Computed values

Within r2SCAN+D4, ordered Hg0.4Zn0.6S0.8Se0.2(010) [#44] (5.9 Å film) (remark: doubtful: it includes the strain energy of another functional's geometry) is found to have a γ_surf of 0.52 J/m2. Within MACE-MPA-0 (machine-learned potential), half-Heusler FeTiSb(110) (4.2 Å film) is found to have a γ_surf of 1.44 J/m2. The (11-20) surface of KNaI2 [R-3m] (4.7 Å film) was studied in PW91 (remark: doubtful: it includes the strain energy of another functional's geometry), where its γ_surf equals 0.17 J/m2. Within SevenNet-l3i5 (machine-learned potential), the (100) surface of TiSiO4 (titanium orthosilicate) [#31] (5.7 Å film) is found to have a γ_surf of 0.68 J/m2. NiPtSi2(010) [#26] (11.5 Å film) was studied in LDA, where its γ_surf equals 2.46 J/m2. Within PBEsol, CoMnP(010) [#62] (3.4 Å film) is found to have a γ_surf of 2.47 J/m2. The (001) surface of Pt (platinum) [#225] (6.0 Å film) was studied in MEAM (force field), where its γ_surf equals 2.27 J/m2. When Pt (Fm-3m) is measured, the mean surface energy is 2.28 J/m² (at the melting point). Bi3Na(0001) [#194] (8.4 Å film) was studied in PBE+D3(BJ) (remark: doubtful: it includes the strain energy of another functional's geometry), where its γ_surf equals 0.46 J/m2.